Calculations on the reaction O-AlMe(OiPr)* + N2O → O-Al(OMe)(OiPr)* + N2 (oxidant's insertion; following O-H* + AlMe2(OiPr) → O-AlMe(OiPr)* + CH4; the grafted Al is bonded to one O and one OH of the surface) on (101) face of α-cristobalite (SiO$_2$) bearing 4.9 single silanols (≡Si–OH) per square nanometre (calculated in a cell of 1.63 square nanometers) with HSE06-D3(BJ)//r2SCAN+rVV10 yield a computed gap of the thin slab with its surface states (before the step) of 6.22 eV, a highest occupied level of the slab (before the step, relative to vacuum) of -7.50 eV, a lowest unoccupied level of the slab (before the step, relative to vacuum) of -1.28 eV, a computed gap of the thin slab with its surface states (at the transition state) of 3.73 eV, a computed gap of the thin slab with its surface states (after the step, with any gaseous product gone) of 5.99 eV and a highest occupied level of the slab (after the step, with any gaseous product gone, relative to vacuum) of -7.32 eV. With HSE06-D3(BJ)//r2SCAN+rVV10, we obtain for the etch step *NH + HI(g) → I (held as an anion, near the surface but with no covalent bond to it) + *NH-H (HI splitting its H-I bond) on AlN(10-10), with one OH on each top Al and one H on each top N (0.93 nm² cell) (remark: the surface is metastable, as it has a lower form) a computed gap of the thin slab with its surface states (before the step) of 5.85 eV, a highest occupied level of the slab (before the step, relative to vacuum) of -7.55 eV and a lowest unoccupied level of the slab (before the step, relative to vacuum) of -1.69 eV. Calculations on the etch step (*N)SiF3 + HF(g) + H2O(g) → *NH + H2O(g) + SiF4(g) (HF breaking the last Si-N back bond, with H2O as the proton's relay; once the site has reacted with 2 HF) on Si$_3$N$_4$ (amorphous, surface F: 4.3 nm⁻², surface NH: 4.3 nm⁻²) (four-coordinate Si site, Si-F = 1.57/1.57/1.58 Å and Si-N = 1.68 Å in the initial state, 1.68 Å bond dissociates, 1.16 nm² periodic cell) with r2SCAN+rVV10 (remark: one patch of a glass that a learned potential made; one site of one small amorphous model; the reference surface relaxed to a lower form; the surface is metastable, as it has a lower form) yield a computed gap of the thin slab with its surface states (before the step) of 4.22 eV. With HSE06-D3(BJ)//r2SCAN+rVV10, we obtain for the reaction O-H* + (O)2SiCl2* → (O)3SiCl* + HCl (later ligand exchange; following O-H* + SiCl4 → O-SiCl3* + HCl and then O-H* + O-SiCl3* → (O)2SiCl2* + HCl; the grafted Si is bonded to three O of the surface) on hydroxylated monoclinic HfO$_2$ (001) with a bridging OH density of 7.6 nm⁻² (calculated in a cell of 1.06 square nanometers) (remark: the saddle covers only part of the step; the saddle may be that of another motion) a computed gap of the thin slab with its surface states (at the transition state) of 4.66 eV. Calculations on the reaction O-H* + SiH3(NiPr2) → O-SiH3* + HNiPr2 (first ligand exchange) on Si(111), with one OH on each top Si atom (1.15 nm² cell) with HSE06-D3(BJ)//r2SCAN+rVV10 (remark: its k-points omit Γ, so the gap may be too wide) yield a computed gap of the thin slab with its surface states (before the step) of 1.74 eV, a highest occupied level of the slab (before the step, relative to vacuum) of -4.91 eV, a lowest unoccupied level of the slab (before the step, relative to vacuum) of -3.17 eV, a computed gap of the thin slab with its surface states (after the step, with any gaseous product gone) of 1.74 eV, a highest occupied level of the slab (after the step, with any gaseous product gone, relative to vacuum) of -4.95 eV and a lowest unoccupied level of the slab (after the step, with any gaseous product gone, relative to vacuum) of -3.21 eV. With r2SCAN+rVV10, we obtain for the etch step (*Ge)(*GeH)2GeH + I(g) → (*Ge)(*GeH)2Ge• + HI(g) (I• taking H) on H/Ge(110) at a coverage of one H on every top-layer Ge atom (computational cell spanning 1.36 nm² in the surface plane) (remark: its k-points omit Γ, so the gap may be too wide) a computed gap of the thin slab with its surface states (before the step) of 2.13 eV and a computed gap of the thin slab with its surface states (after the step, with any gaseous product gone) of 0.81 eV. With HSE06-D3(BJ)//r2SCAN+rVV10, we obtain for the etch step H(g) → H (on the site's neighbour Si), with none of the surface's bonds parted (the first reaction of H• near the Si-Si back bond of (*Si)2SiCl2; once the site has reacted with 1 Cl2) on (2×1)-reconstructed Si$_{0.5}$Ge$_{0.5}$(100) surface with each dimer atom terminated by one chlorine atom (near the site: one Si that starts bonded to Si at 2.33, Si at 2.35, Si at 2.35 and Ge at 2.41 Å, 1.22 nm² cell) (remark: includes the strain of a crowded layer; its k-points omit Γ, so the gap may be too wide; one random arrangement of the alloy; the saddle may be that of another motion) a computed gap of the thin slab with its surface states (at the transition state) of 1.86 eV. With HSE06-D3(BJ)//r2SCAN+rVV10, we obtain for the etch step *OH + *OH → *O + H2O(g) (H2O forming from OH and a neighbouring OH; once the site has reacted with 2 HCl) on bare α-Al2O3(1-102) (1.22 nm² cell) a computed gap of the thin slab with its surface states (at the transition state) of 5.51 eV, a computed gap of the thin slab with its surface states (after the step, with any gaseous product gone) of 4.71 eV, a highest occupied level of the slab (after the step, with any gaseous product gone, relative to vacuum) of -8.22 eV and a lowest unoccupied level of the slab (after the step, with any gaseous product gone, relative to vacuum) of -3.51 eV. Calculations on the etch step (*NH)(*O)Si(OH)2 + H2O(g) → (*NH)Si(OH)3 + *OH (H2O breaking the Si-O back bond; once the site has reacted with 1 H2O) on a-Si$_2$N$_2$O (1.7 NH$_2$ nm⁻², 3.4 OH nm⁻², 3.4 NH nm⁻²) (four-coordinate Si site, Si-O = 1.62/1.63/1.66 Å and Si-N = 1.71 Å in the initial state, 1.66 Å bond dissociates, 1.18 nm² periodic cell) with HSE06-D3(BJ)//r2SCAN+rVV10 (remark: its edge-sharing tetrahedra may be unusually reactive; one patch of a glass that a learned potential made; one site of one small amorphous model; the surface is metastable, as it has a lower form) yield a computed gap of the thin slab with its surface states (with the products adsorbed) of 5.04 eV.